RbBi2F8 (C2/m) by DFT-r2SCAN -> Bi-6s N(E_F) per eV per Bi atom 0.38, Bi-6p N(E_F) per eV per Bi atom 0.016, F-2p N(E_F) per eV per F atom 0.21
SbBr3 (antimony tribromide) (Pnma, no. 62) by r2SCAN+rVV10 -> minimum antimony–bromine bond distance d_min 2.54 Å
BiRhSb (P21/c, no. 14) by DFT-r2SCAN -> plasma frequency 1.40 eV, r.m.s. Fermi speed 4.32 ×10⁵ m/s, ρ_0 × λ 114 ×10⁻¹⁶ Ω m², smallest principal plasma frequency 0.95 eV, ω_p,max 1.58 eV, ρ × λ (best axis) 91.4 ×10⁻¹⁶ Ω m²
Cu4La3P4F2 (I4/mmm, no. 139) by DFT-r2SCAN -> unscreened free-carrier plasma energy ħω_p 1.98 eV, lowest principal unscreened plasma frequency 0.35 eV, lowest plasmon energy ħω_pl 14.69 eV, opaque-surface solar absorptance α_sol 58 %, light transmittance τ_v of a 10 nm layer 31 %, hyperbolic bandwidth 0.00 eV
Ce4OS6 (P63mc, no. 186) by DFT-HSE06 -> largest unsigned sphere-projected magnetic moment among cerium sites 0.81 Bohr magnetons, largest unsigned sphere-projected magnetic moment among sulfur sites 0.15 Bohr magnetons
RhNiBa2O6 (Fm-3m, no. 225) by r2SCAN+U shifted to the HSE06 gap -> direct-transition absorption coefficient α(589 nm) 36 per μm, limiting efficiency of a 0.5-micrometre-thick solar cell based on the direct absorption spectrum 30.6 %
Tl2SHBr (P21/m, no. 11) by DFT-HSE06 -> calculated band gap 2.3 eV
RaSeF6 (R-3m, no. 166) by DFT-r2SCAN -> conduction-band density-of-states effective mass 5.6 m₀, N_C (300 K) 3.3e+20 cm^-3, CB1–CB2 separation 0.04 eV, m_h* 2.8 m₀, m_h* (DOS) 7.3 m₀, effective density of states in the valence band at room temperature 5e+20 cm^-3
MgMn2B2O6 (R3, no. 146) by DFT-HSE06 -> calculated band gap 4.5 eV
Sr4Ti3IrO12 (P4/m) by DFT-r2SCAN -> minimum titanium–oxygen bond distance d_min 1.93 Å, minimum iridium–oxygen bond distance d_min 1.97 Å, minimum strontium–oxygen bond distance d_min 2.64 Å
CrCuCsTe2Se (P21/m, no. 11) by r2SCAN+rVV10 -> enthalpy of formation -0.7 eV/atom
Ta2InF11 (Ibam, no. 72) by DFT-r2SCAN -> conduction-band density-of-states effective mass 6.1 m₀, N_C (300 K) 3.8e+20 cm^-3, CB1–CB2 separation 0.04 eV, m_h* 3.6 m₀, m_h* (DOS) 3.9 m₀, effective density of states in the valence band at room temperature 2e+20 cm^-3
PuIn6O12 (R-3, no. 148) by r2SCAN+U -> E above hull 67 meV per atom, density 7.68 g/cm3
SnIn2Sc (P4/mmm, no. 123) by DFT-r2SCAN -> absorptive part ε_2 of the interband dielectric function averaged from 800 to 2500 nm 52
BiAuCa4O (I4mm, no. 107) by r2SCAN+rVV10 -> lightness in the CIE L*a*b* color space 60, a* -1, b* -14, CIELAB chroma 14
Cs2GeH4 (P21/m, no. 11) by r2SCAN+rVV10 -> cesium 5p occupation number per atom 6.0, DOS-weighted average of E − E_VBM over occupied Cs 5p states -8.48 eV, germanium 4s occupation number per atom 1.5, DOS-weighted average of E − E_VBM over occupied Ge 4s states -7.44 eV, germanium 4p occupation number per atom 2.9, DOS-weighted average of E − E_VBM over occupied Ge 4p states -2.50 eV